Simulation summary

formula	symmetry	case	theory	remark	result
monoclinic hafnium zirconium selenide (Hf₄ZrSe₁₀)	C2/m, No. 12	-	TM	-	directional harmonic mean hole mass ⟨1/mh*⟩⁻¹ 0.264 mₑ
monoclinic Pb₃SSe₂	P2₁/m, No. 11	-	r2SCAN	doubtful	directional harmonic mean hole mass ⟨1/mh*⟩⁻¹ 0.141 mₑ
CrPO5	P4/n	-	rVV10	doubtful	directional harmonic mean hole mass ⟨1/mh*⟩⁻¹ 4.375 mₑ
rhombohedral Pb₄SnS₂Se₃	R3̄m, No. 166	-	r2SCAN	doubtful	directional harmonic mean hole mass ⟨1/mh*⟩⁻¹ 0.128 mₑ
tetragonal ZrGe₅N₈	I4̄, No. 82	-	PBEsol	doubtful	directional harmonic mean hole mass ⟨1/mh*⟩⁻¹ 1.107 mₑ
GdYSc2O6	Pmn21	-	HSE06	-	directional harmonic mean hole mass ⟨1/mh*⟩⁻¹ 0.974 mₑ; largest atomic spin magnetic moment 6.928 μB; ΔH_mix relative to GdScO₃ (Pnma) and YScO₃ (Pnma) 0.551 meV per atom
tetragonal SrSiAs₂	I4̄2d, No. 122	-	r2SCAN-L	-	directional harmonic mean hole mass ⟨1/mh*⟩⁻¹ 0.316 mₑ
tetragonal lithium cadmium gallium telluride (LiCd₂GaTe₄)	I4̄2m, No. 121	-	r2SCAN	-	directional harmonic mean hole mass ⟨1/mh*⟩⁻¹ 0.315 mₑ
monoclinic Ba₂SnSiS₆	C2, No. 5	-	WC	-	directional harmonic mean hole mass ⟨1/mh*⟩⁻¹ 1.332 mₑ; maximum phonon frequency at Γ (simulation cell) 573.8 1/cm
monoclinic YIn₂GaAl₃N₇	Cm, No. 8	-	PBEsol	doubtful	directional harmonic mean hole mass ⟨1/mh*⟩⁻¹ 0.692 mₑ
LaH2Cl	R-3m	-	r2SCAN+D3(BJ)	-	directional harmonic mean hole mass ⟨1/mh*⟩⁻¹ 0.513 mₑ
orthorhombic Pb₄SnS₄Se	Imm2, No. 44	-	HISS+SOC	doubtful: the gap is so narrow that the bands may be inverted	directional harmonic mean hole mass ⟨1/mh*⟩⁻¹ 0.071 mₑ
trigonal magnesium mercury zinc telluride (Mg₂HgZnTe₄)	P3m1, No. 156	-	AM05	-	directional harmonic mean hole mass ⟨1/mh*⟩⁻¹ 0.241 mₑ
trigonal SnZnSSe	P3m1, No. 156	atomically thin sheet, 2 layers	rVV10	-	directional harmonic mean hole mass ⟨1/mh*⟩⁻¹ 1.838 mₑ
CsI2F	P4/mmm	-	HISS	-	directional harmonic mean hole mass ⟨1/mh*⟩⁻¹ 1.341 mₑ
rhombohedral zirconium disulfide	R3̄m, No. 166	atomically thin sheet, 5 layers	optB86b-vdW	-	directional harmonic mean hole mass ⟨1/mh*⟩⁻¹ 2.102 mₑ
CdSnSCl2	Cmcm	sheet, 2 layers	rVV10	-	directional harmonic mean hole mass ⟨1/mh*⟩⁻¹ 3.209 mₑ
triclinic titanium palladium sulfide (Ti₂PdS₆)	P1̄, No. 2	-	MS-B86bl	doubtful	directional harmonic mean hole mass ⟨1/mh*⟩⁻¹ 1.059 mₑ
tetragonal BST50	P4mm, No. 99	-	r2SCAN+rVV10	doubtful	directional harmonic mean hole mass ⟨1/mh*⟩⁻¹ 1.181 mₑ
tetragonal Fr₂NbSeBr₅	I4mm, No. 107	-	r2SCAN	doubtful	directional harmonic mean hole mass ⟨1/mh*⟩⁻¹ 1.822 mₑ
Ca2ZnNAs	P21/m	-	WC	-	directional harmonic mean hole mass ⟨1/mh*⟩⁻¹ 0.189 mₑ
rhombohedral Al₅P₂AsSb₂	R3m, No. 160	-	GAM	-	directional harmonic mean hole mass ⟨1/mh*⟩⁻¹ 0.278 mₑ
monoclinic Sb₆SSe₃Te₅	Cm, No. 8	-	r2SCAN+D3(BJ)	doubtful: the gap is so narrow that the bands may be inverted	directional harmonic mean hole mass ⟨1/mh*⟩⁻¹ 0.199 mₑ
tetragonal Rb₂HgGeSe₄	I4̄2m, No. 121	-	vdW-DF3-opt2	-	directional harmonic mean hole mass ⟨1/mh*⟩⁻¹ 0.660 mₑ